Computed values

Calculations on an O atom (bonded to 1 In, 1 Ga and 1 Zn; to 1 In, 1 Ga and 2 Zn without the defect; 2.69 Å from the defect) at interstitial H (charge +1; as a hydroxyl; nearest metals Ga at 2.4 Å, In at 2.7 Å, Zn at 2.9 Å, In at 2.9 Å and Zn at 3.2 Å) in a-InGaZnO4 at a low density of 4.75 g/cm³ with DFT-r2SCAN (remark: such values missed their lab check; a learned potential made the glass) yield a ¹⁷O QCC (C_Q) of -3.77 MHz and a ηQ of 0.69.